When MnTeF₂ in R-3m, No. 166 is calculated with r2SCAN+U+rVV10, the CIELAB lightness is 67, the CIE 1976 a* coordinate is 18, the yellowness (b*) is -16 and the C*_ab is 24.
We ran r2SCAN+rVV10 on La₃PSe₂ in P-3m1, No. 164 and found that its CIELAB lightness is 46, its CIE 1976 a* coordinate is -7, its yellowness (b*) is -15 and its C*_ab is 16.
We ran r2SCAN on Cu₂PrSi₂ in I4/mmm, No. 139 and found that its CIELAB lightness is 75, its CIE 1976 a* coordinate is 4, its yellowness (b*) is 1 and its C*_ab is 4.
When TaMo in P21/m is calculated with r2SCAN, the CIELAB lightness is 80, the CIE 1976 a* coordinate is 1, the yellowness (b*) is 1 and the C*_ab is 2.
We ran r2SCAN on IrRh₂W in Ama2, No. 40 and found that its CIELAB lightness is 83, its CIE 1976 a* coordinate is 0.00, its yellowness (b*) is -2 and its C*_ab is 2.
When MoV₄Ti in F-43m, No. 216 is calculated with r2SCAN, the CIELAB lightness is 85, the CIE 1976 a* coordinate is -4, the yellowness (b*) is 7 and the C*_ab is 8.
We ran r2SCAN on Al₂Ag₃Zr₂ in Cmmm, No. 65 and found that its CIELAB lightness is 80, its CIE 1976 a* coordinate is 0.00, its yellowness (b*) is 3 and its C*_ab is 3.
When CoScB₄ in Pbam, No. 55 is calculated with r2SCAN, the CIELAB lightness is 71, the CIE 1976 a* coordinate is 2, the yellowness (b*) is 0.00 and the C*_ab is 2.
When GaPt₉Hf₂ in P4/mmm, No. 123 is calculated with r2SCAN, the CIELAB lightness is 81, the CIE 1976 a* coordinate is 1, the yellowness (b*) is -1 and the C*_ab is 1.
When ordered ScMg₂.₅Zn₀.₅ in Amm2, No. 38 is calculated with r2SCAN, the CIELAB lightness is 82, the CIE 1976 a* coordinate is 0.00, the yellowness (b*) is 9 and the C*_ab is 9.
When AgRhSc₂ in Fm-3m, No. 225 is calculated with r2SCAN, the CIELAB lightness is 70, the CIE 1976 a* coordinate is 7, the yellowness (b*) is 9 and the C*_ab is 12.
We ran r2SCAN on Sc2Ni2Bi in P4/mbm and found that its CIELAB lightness is 79, its CIE 1976 a* coordinate is 0.00, its yellowness (b*) is 2 and its C*_ab is 2.
When GaRh₂La in Pmmn, No. 59 is calculated with r2SCAN, the CIELAB lightness is 79, the CIE 1976 a* coordinate is 1, the yellowness (b*) is 4 and the C*_ab is 4.
We ran r2SCAN on BiPd₄As₃ in Imm2, No. 44 and found that its CIELAB lightness is 82, its CIE 1976 a* coordinate is 0.00, its yellowness (b*) is 3 and its C*_ab is 3.
When YLaSeS in R3m, No. 160 is calculated with r2SCAN, the CIELAB lightness is 69, the CIE 1976 a* coordinate is 12, the yellowness (b*) is 26 and the C*_ab is 28.
We ran r2SCAN on Ta₃SbS₈ in P6₃mc, No. 186 and found that its CIELAB lightness is 64, its CIE 1976 a* coordinate is 6, its yellowness (b*) is -3 and its C*_ab is 6.
When LaZnSn in P-6m2 is calculated with r2SCAN, the CIELAB lightness is 71, the CIE 1976 a* coordinate is -2, the yellowness (b*) is -2 and the C*_ab is 3.
We ran r2SCAN on BaSrAg2 in Fm-3m and found that its CIELAB lightness is 66, its CIE 1976 a* coordinate is 3, its yellowness (b*) is -18 and its C*_ab is 19.
When AlCuBa in Pnma, No. 62 is calculated with r2SCAN, the CIELAB lightness is 77, the CIE 1976 a* coordinate is 0.00, the yellowness (b*) is 0.00 and the C*_ab is 0.00.
When La3Rh7As4 in C2/m is calculated with r2SCAN, the CIELAB lightness is 76, the CIE 1976 a* coordinate is 2, the yellowness (b*) is 3 and the C*_ab is 4.
We ran r2SCAN on PdMgSc₂ in P4/mmm, No. 123 and found that its CIELAB lightness is 76, its CIE 1976 a* coordinate is 2, its yellowness (b*) is 9 and its C*_ab is 9.
When AuAg₃Ca in I4mm, No. 107 is calculated with r2SCAN, the CIELAB lightness is 88, the CIE 1976 a* coordinate is -3, the yellowness (b*) is 9 and the C*_ab is 9.
When La6GeP2S3 in C2/m is calculated with r2SCAN+rVV10, the CIELAB lightness is 56, the CIE 1976 a* coordinate is -1, the yellowness (b*) is -8 and the C*_ab is 8.
When BiHf₂As in R3m, No. 160 is calculated with r2SCAN, the CIELAB lightness is 77, the CIE 1976 a* coordinate is -3, the yellowness (b*) is 3 and the C*_ab is 4.